First-principles data

With DFT-PBE, we obtain for the (10-10) surface of MgCd2Se3 (space group P63mc) (3.8 Å film) an ionization potential (IP) of 5.7 eV. Calculations on the (0 1 0) facet of MgGeP2 (space group No. 33) (12.2 Å thick layer) with DFT-r2SCAN yield an ionization potential (IP) of 5.7 eV. Calculations on the (11-20) facet of ordered Ge0.25Si0.75 (space group No. 160) (H-terminated 11.6 Å slab) with r²SCAN+rVV10 yield an ionization potential (IP) of 4.7 eV. With r²SCAN+D3(BJ)-ATM, we obtain for the (010) surface of Sc2AlInN4 (space group Cm) (7.8 Å film) an ionization potential (IP) of 4.1 eV. With rev-vdW-DF2, we obtain for a two-dimensional crystal of BN (space group No. 187) (1-layer-thick film) an ionization potential (IP) of 6.0 eV. Calculations on the (1 0 0) facet of ordered Hf0.5Ti0.5O2 (space group No. 119) (5.8 Å thick layer) with DFT-r2SCAN yield an ionization potential (IP) of 6.9 eV. With DFT-PBEsol, we obtain for a sheet of GaSe an ionization potential (IP) of 5.9 eV. Calculations on the (11-20) facet of InBP2 (space group No. 160) (7.2 Å thick layer) with PBE+D3(BJ) yield an ionization potential (IP) of 5.0 eV.